{"formula": "KSb3O4Cl2", "sg": "Amm2", "xc": "r2SCAN+rVV10", "net magnetic moment [μB per atom]": 0.0}